{"formula": "RbTe", "sg": "P-62m, no. 189", "case": "2 GPa", "xc": "DFT (r2SCAN)", "volume [Å³ per atom]": 43.1}
{"formula": "BaRhIrSn2", "sg": "I-4m2", "xc": "optB88-vdW", "density of states within about 0.2 eV of the Fermi level [states/eV per atom]": 0.435}
{"formula": "Mg2HfZrN4", "sg": "P2/m", "case": "-1% biaxial strain in the (001) plane", "xc": "rev-vdW-DF2", "calculated band gap [eV]": 1.23}
{"formula": "CdK2Ge", "sg": "Cmcm, no. 63", "case": "2 GPa", "xc": "hybrid DFT (HSE06)", "lattice constant a [Å]": 10.23, "lattice constant b [Å]": 7.986, "lattice constant c [Å]": 6.131, "density [g/cm³]": 3.490, "mean distance to the nearest neighbour [Å]": 3.034, "shortest distance from K to its first shell of neighbours [Å]": 3.474}
{"formula": "Fe5Si7", "sg": "I4mm, no. 107", "case": "-3% equibiaxial strain in (001)", "xc": "DFT (PBEsol)", "density of states within about 0.4 eV of the Fermi level [states/eV per atom]": 0.788, "spin polarisation near the Fermi level [%]": -22.30, "largest spin moment on one atom [μB]": 0.522, "mean in-plane stress, positive in tension [GPa]": -9.896}
{"formula": "Cu4Ni3Ru", "sg": "P-4m2, no. 115", "xc": "PET-OMat-S (machine-learned potential)", "elastic constant C44 [GPa]": 97.12, "Poisson's ratio (Hill average)": 0.342, "longitudinal speed of sound in a polycrystal [km/s]": 5.224, "transverse speed of sound in a polycrystal [km/s]": 2.562, "elastic Debye temperature [K]": 376.9}
{"formula": "Ti2CN", "sg": "C2/m", "case": "+1.5% uniaxial strain along [100]", "xc": "CHGNet 0.3.0 (machine-learned potential)", "energy relative to the unstrained cell [meV/atom]": 1.525, "uniaxial stress, positive in tension [GPa]": 3.287}
{"formula": "ordered Ga0.625Al0.375As", "sg": "R3m, no. 160", "case": "25% unlike-species pairs, R3m ordering", "xc": "WC", "remark": "doubtful: it includes the strain energy of another functional's geometry", "energy of formation [eV per atom]": -0.38}
{"formula": "tetragonal IrTi", "case": "-1.6% axial strain in the [001] direction", "xc": "HSE12s+SOC", "density of states within about 0.2 eV of the Fermi level [states/eV per atom]": 0.616, "mean Fermi velocity [10⁵ m/s]": 5.321, "uniaxial stress, positive in tension [GPa]": -4.834}
{"formula": "CdPbHg6Se8", "sg": "Pm", "xc": "DFT (PBEsol)", "energy of formation [eV per atom]": -0.23}
{"formula": "Ba5Se4Te", "sg": "I4/m", "case": "on the lattice of Sr5Se4Te", "xc": "DFT (r2SCAN)", "mean distance to the nearest neighbour [Å]": 3.135, "mean distance from the Ba site to its 6 nearest neighbours [Å]": 3.187}
{"formula": "Fe4LaCaGe4", "sg": "P4/mmm, no. 123", "xc": "DFT (r2SCAN)", "density of states within about 0.2 eV of the Fermi level [states/eV per atom]": 0.627, "spin polarisation near the Fermi level [%]": -27.05, "shear modulus (Hill average) [GPa]": 46.54, "Young's modulus (Hill average) [GPa]": 119.4, "elastic constant C11 [GPa]": 144.4, "elastic constant C12 [GPa]": 63.47}